PBEsol predicts that Au1 Bi1 Br6 Cs2 (P4/mmm) has a heat of formation of -1.13 eV atom⁻¹.

rev-vdW-DF2 predicts that Ta1 Ti1 (Cmmm) has a heat of formation of 0.06 eV atom⁻¹.

SevenNet-0 (machine-learned potential) gives ScAlO3 (R3) (R3 order with 50% unlike pairs) a heat of formation of -3.25 eV atom⁻¹.

SevenNet-0 (machine-learned potential) predicts that Pb3ZrTi2O9 (P4mm) (remark: doubtful: it relaxed to a cell whose proportions differ from the given one's by over 8%) has a heat of formation of -2.38 eV atom⁻¹.

WC gives YN (P63/mmc) a heat of formation of -1.97 eV atom⁻¹. Experiment gives YN (fcc, Fm-3m) a formation enthalpy of -71.5 kcal/mol (298 K).

r2SCAN predicts that Co3 Ir1 Rh2 (Cm) (remark: doubtful: it includes the strain energy of another functional's geometry) has a heat of formation of 0.02 eV atom⁻¹.

PET-OMat-S+D3(BJ) (machine-learned potential) predicts that S1 Se1 Sn1 (P6$_3$mc) has a heat of formation of -0.45 eV atom⁻¹.

PBE gives ordered Cd$_{0.5}$Zn$_{0.5}$Cl$_2$ (C2/m) (remark: doubtful: it includes the strain energy of another functional's geometry) a heat of formation of -1.08 eV atom⁻¹.

RPBE gives ordered CdSe$_{0.5}$Te$_{0.5}$ (R3m) a heat of formation of -0.56 eV atom⁻¹.

PET-MAD-S 1.6 (machine-learned potential) predicts that S1 Se2 Sn2 Te1 (P3m1) (remark: doubtful: it includes the strain energy of another functional's geometry) has a heat of formation of -0.09 eV atom⁻¹.

PET-OMAD-S (machine-learned potential) predicts that Mo3CB2 (Amm2) has a heat of formation of -0.14 eV atom⁻¹.

PBEsol predicts that Ge2SiC3 (P3m1) has a heat of formation of 0.26 eV atom⁻¹.

PBEsol predicts that In6AlP5As2 (R3m) has a heat of formation of -0.23 eV atom⁻¹.

PET-MAD-S 1.6 (machine-learned potential) predicts that Al3 C4 Ti2 (P6$_3$/mmc) has a heat of formation of -0.56 eV atom⁻¹.

MACE-MPA-0 (machine-learned potential) predicts that Cr1 Mo2 N6 W3 (C2/m) has a heat of formation of -0.31 eV atom⁻¹.

LAK predicts that Ge1 Si3 Sn2 (Imm2) (remark: doubtful: it includes the strain energy of another functional's geometry) has a heat of formation of 0.18 eV atom⁻¹.